Benchmark for Co21B6Sn2 (Fm-3m)

Lattice constant a: lab: 10.601 Å (Cr23C6 type (tau)) | calculated: DFT-PBEsol 10.43 Å; DFT-PBE 10.56 Å; DFT-r2SCAN 10.51 Å
Net moment: lab: 0.514 μB (saturation moment per atom, tau (Cr23C6 type), per Co atom, extrapolated to 0 K and infinite field) | calculated: MGGAC 1.006 μB/atom; DFT-r2SCAN 0.924 μB/atom; DFT-PBE 0.681 μB/atom; DFT-PBEsol 0.659 μB/atom